Task: estimate the r2SCAN result for NaLaGa4 (P-6m2, #187).
Answer: solar-weighted absorptance of an optically thick sample 39 %, T_vis of a 10 nm film 13 %, width of the hyperbolic region 0.00 eV and average interband contribution to Im(ε) in the 800–2500 nm range 25

Task: estimate the r2SCAN result for SrNiBN (P4/nmm).
Answer: solar-weighted absorptance of an optically thick sample 59 %, T_vis of a 10 nm film 39 %, width of the hyperbolic region 0.00 eV and average interband contribution to Im(ε) in the 800–2500 nm range 11

Q: What does r2SCAN give for ThPuP2 (R-3m, #166)?
A: The solar-weighted absorptance of an optically thick sample is 56 %, the T_vis of a 10 nm film is 46 %, the width of the hyperbolic region is 0.00 eV and the average interband contribution to Im(ε) in the 800–2500 nm range is 29.

Q: What does r2SCAN give for Ca2MgBiN (P4/mmm, #123)?
A: The solar-weighted absorptance of an optically thick sample is 68 %, the T_vis of a 10 nm film is 50 %, the width of the hyperbolic region is 0.00 eV and the average interband contribution to Im(ε) in the 800–2500 nm range is 3.9.

Q: What does r2SCAN give for Cu3AsSeS3 (Cm, #8)?
A: The solar-weighted absorptance of an optically thick sample is 66 %, the T_vis of a 10 nm film is 49 %, the width of the hyperbolic region is 0.00 eV and the average interband contribution to Im(ε) in the 800–2500 nm range is 12.

Task: estimate the r2SCAN result for CaAsN (P21/m, #11).
Answer: solar-weighted absorptance of an optically thick sample 65 %, T_vis of a 10 nm film 41 %, width of the hyperbolic region 0.00 eV and average interband contribution to Im(ε) in the 800–2500 nm range 6.2

Q: What does r2SCAN+rVV10 give for BaHfSe3 (C2221, #20)?
A: The solar-weighted absorptance of an optically thick sample is 72 %, the T_vis of a 10 nm film is 65 %, the width of the hyperbolic region is 0.00 eV and the average interband contribution to Im(ε) in the 800–2500 nm range is 5.1.

Q: What does r2SCAN+rVV10 give for CdSnBi2 (I-42d, #122)?
A: The solar-weighted absorptance of an optically thick sample is 55 %, the T_vis of a 10 nm film is 31 %, the width of the hyperbolic region is 0.00 eV and the average interband contribution to Im(ε) in the 800–2500 nm range is 19.

Task: estimate the r2SCAN result for CaScGe (P4/nmm).
Answer: solar-weighted absorptance of an optically thick sample 59 %, T_vis of a 10 nm film 29 %, width of the hyperbolic region 0.00 eV and average interband contribution to Im(ε) in the 800–2500 nm range 7.8

Task: estimate the r2SCAN result for SmAlGe (I41md, #109).
Answer: solar-weighted absorptance of an optically thick sample 45 %, T_vis of a 10 nm film 25 %, width of the hyperbolic region 0.00 eV and average interband contribution to Im(ε) in the 800–2500 nm range 42

Q: What does r2SCAN give for LiLaGe (P-62m, #189)?
A: The solar-weighted absorptance of an optically thick sample is 52 %, the T_vis of a 10 nm film is 19 %, the width of the hyperbolic region is 0.00 eV and the average interband contribution to Im(ε) in the 800–2500 nm range is 11.

Q: What does r2SCAN give for YCoZn4 (F-43m, #216)?
A: The solar-weighted absorptance of an optically thick sample is 40 %, the T_vis of a 10 nm film is 14 % and the average interband contribution to Im(ε) in the 800–2500 nm range is 36.

Q: What does r2SCAN give for YbTaH7 (P21/m)?
A: The solar-weighted absorptance of an optically thick sample is 80 %, the T_vis of a 10 nm film is 74 %, the width of the hyperbolic region is 0.00 eV and the average interband contribution to Im(ε) in the 800–2500 nm range is 6.0.

Q: What does r2SCAN+rVV10 give for Ba2RuAuN (P4/mmm, #123)?
A: The solar-weighted absorptance of an optically thick sample is 49 %, the T_vis of a 10 nm film is 45 %, the width of the hyperbolic region is 0.24 eV and the average interband contribution to Im(ε) in the 800–2500 nm range is 14.

Task: estimate the r2SCAN+rVV10 result for SrPdZrTe3 (P21/m).
Answer: solar-weighted absorptance of an optically thick sample 64 %, T_vis of a 10 nm film 39 %, width of the hyperbolic region 0.00 eV and average interband contribution to Im(ε) in the 800–2500 nm range 3.9

Q: What does r2SCAN give for La3Ir4Sn4 (I-43m, #217)?
A: The solar-weighted absorptance of an optically thick sample is 48 %, the T_vis of a 10 nm film is 21 % and the average interband contribution to Im(ε) in the 800–2500 nm range is 21.

Q: What does r2SCAN give for Ca2CuAuP2 (P-6m2, #187)?
A: The solar-weighted absorptance of an optically thick sample is 61 %, the T_vis of a 10 nm film is 23 %, the width of the hyperbolic region is 0.00 eV and the average interband contribution to Im(ε) in the 800–2500 nm range is 3.2.